First-principles data

formula, space group, theory, DOS(E_F) (with SOC) [per eV per atom]
AuAgZr, "Imm2, orthorhombic", r2SCAN, 0.50